DFT results

Formula & Space group & System & experiment & Functional & Remark & Result \\
\hline
HgSe & Pnma & two-dimensional crystal, 3L & HgSe (F-43m): ionisation energy = 5.8 eV (photoelectric threshold) & r²SCAN+D3(BJ) & - & ionization energy 5.28 eV \\
HfZr$_{4}$C$_{4}$ & I4/m & - & - & r2SCAN & - & volume 14.5 Å³/atom \\
(1 0 1)-oriented InBi surface & P4/nmm & 10.4 Å thick film & - & r2SCAN & doubtful: it includes the strain energy of another functional's geometry & surface energy 0.32 J/m2 \\
(10$\bar{1}$0)-oriented Mg$_{3}$Y$_{3}$Pt$_{2}$Al surface & P$\bar{6}$2m & 19.3 Å thick film & - & HISS+SOC & - & work function 3.17 eV \\
PbSnSeTe & R$\bar{3}$m & Br$_{Te}$ defect (next to 6 Sn), on 1 of 8 sublattice sites & - & LDA & doubtful: it includes the strain energy of another functional's geometry & substitution energy -0.70 eV \\
Mg$_{3}$Sc$_{2}$SiO$_{8}$ & Cm & Cu$_{Mg}$ defect (site 1 of 3), on 1 of 6 sublattice sites & - & HSE06 & - & lattice constant a 16.46 Å; lattice constant b 3.263 Å; lattice constant c 5.698 Å; mean distance from the doped site to its 4 nearest neighbours 1.998 Å; change in volume per atom -0.073 % \\
ordered Mg$_{0.4}$Zn$_{0.6}$O & C2 & - & - & r²SCANh & - & volume 11.7 Å³/atom \\
Zn$_{3}$Si$_{3}$WO$_{12}$ & R3 & Ga$_{Si}$ defect, on 1 of 6 sublattice sites & - & HSE06 & - & lattice constant a 10.99 Å; lattice constant c 7.462 Å; mean distance from the doped site to its 4 nearest neighbours 1.842 Å; change in volume per atom 1.909 % \\
WMo$_{2}$Ru$_{5}$ & Fmm2 & - & - & HSE06 & - & density of states within about 0.4 eV of the Fermi level 0.605 states/eV per atom \\
(1 1 0)-oriented TaCu$_{2}$Zn$_{3}$ surface & P4/mmm & 8.0 Å thick film & - & r²SCAN+SOC & - & density of states within about 0.2 eV of the Fermi level 0.446 states/eV per atom \\
(11$\bar{2}$0)-oriented AgAl$_{7}$ surface & R$\bar{3}$m & 5.7 Å thick film & - & r2SCAN & - & work function 4.25 eV \\
(0 0 1)-oriented CoTeO$_{3}$ surface & Pnma & 10.5 Å thick film & - & HSE06 & not the ground state & electron affinity 2.57 eV \\
InAlSeS & Pnma & - & - & HSE06 & doubtful: it includes the strain energy of another functional's geometry & energy of mixing from InAlS2 and InAlSe2 in the Pnma structure -16.43 meV/atom \\
Mg2GaBiO6 & R3 & neutral Ga vacancy, 40-atom cell, from the pure elements & - & PET-OMat-S (machine-learned potential) & - & defect formation energy 9.07 eV \\
Ba$_{3}$SnN & Pm$\bar{3}$m & In$_{Sn}$ defect, on 1 of 8 sublattice sites & - & v2-sregTM & - & density of states within about 0.4 eV of the Fermi level 1.185 states/eV per atom \\
Rb2YScSe4 & P2/m & Zr substituting for Sc, 1 in 4 & - & PBEsol & doubtful & net spin moment of the cell 0.498 μB; largest spin moment on one atom 0.156 μB \\
AgAuAl$_{2}$STe$_{3}$ & P1 & - & - & HSE12 & doubtful: it includes the strain energy of another functional's geometry & energy of mixing from Ag2Al2STe3 and Au2Al2STe3 in the P1 structure 4.852 meV/atom \\
Sr$_{2}$ZnPAs & Cmc2$_{1}$ & - & - & PBEsol & - & volume 25.3 Å³/atom \\
HMnCl3 & P-1 & sheet, 1 layer & - & SOGGA & not the ground state & net moment 1.00 μB/atom \\
(0 1 0)-oriented SrZn$_{2}$Al$_{5}$ surface & Immm & 18.3 Å thick film & - & PBEsol & - & work function 4.04 eV \\
Fe$_{5}$GaAl$_{2}$ & I4/mmm & V$_{Ga}$ (q = 0) defect, periodic cell with 32 atoms & - & PBEsol & - & mean outward shift of the defect site's first shell of neighbours -0.137 Å; largest shift of a host atom 0.137 Å \\
Zr$_{2}$SiGeO$_{8}$ & I$\bar{4}$m2 & - & - & PBEsol & - & volume 11.4 Å³/atom \\
W3MoSe3Te5 & P3m1 & Bi substituting for W (next to 6 Se), 1 in 9 & - & r²SCAN+rVV10 & - & lattice constant a 3.525 Å; lattice constant c 27.38 Å; mean distance from the doped site to its 6 nearest neighbours 2.860 Å; change in volume per atom 3.723 % \\
Sc$_{4}$InAl$_{2}$N$_{7}$ & Cm & V$_{Sc}$ (q = 0) defect (site 2 of 4), 42-atom host supercell, chemical potentials taken from the elemental phases & - & HSE06 & doubtful: it includes the strain energy of another functional's geometry & defect formation energy 11.00 eV \\
CaPtP & P-3m1 & neutral Ca vacancy, 54-atom cell & - & HSE06 & - & density of states within about 0.4 eV of the Fermi level 0.369 states/eV per atom \\
(1 1 0)-oriented Ta$_{2}$NbMo$_{3}$ surface & P4/mmm & 6.8 Å thick film & - & HSE06 & - & calculated band gap 0.00 eV \\
SrCaGe & P$\bar{6}$2m & - & - & PET-MAD-S 1.6 (machine-learned potential) & - & bulk modulus 35 GPa \\
CuPN$_{2}$ & I$\bar{4}$2d & Bi$_{P}$ defect, on 1 of 8 sublattice sites & - & HSE06 & - & calculated widest gap near the Fermi level 1.608 eV; calculated gap between filled and empty levels 1.608 eV \\
(0 1 0)-oriented Ba$_{6}$NO$_{3}$F$_{2}$ surface & C2/m & 17.6 Å thick film & - & PBEsol & - & density of states within about 0.2 eV of the Fermi level 0.262 states/eV per atom \\
(1 0 0)-oriented Pt$_{2}$NiCu$_{3}$ surface & C2/m & 11.7 Å thick film & - & r2SCAN & - & mean distance to the nearest neighbour 2.522 Å; distance between the film's outermost nuclei 10.30 Å; shortest distance between two atoms 2.487 Å \\
Ti$_{3}$TaC$_{2}$ & P6$_{3}$/mmc & Ta$_{Ti}$ (q = 0) defect (6-fold site), periodic cell with 48 atoms & - & r²SCAN+SOC & - & density of states within about 0.4 eV of the Fermi level 0.585 states/eV per atom \\
Ba$_{2}$Pd$_{3}$In & R$\bar{3}$m & - & - & r2SCAN & - & lattice constant a 6.094 Å; lattice constant c 13.27 Å \\